Calculated properties

DFT-PBE predicts that K2SiH6 in P-3m1 has a mean atomic volume of 12.9 Å^3/atom.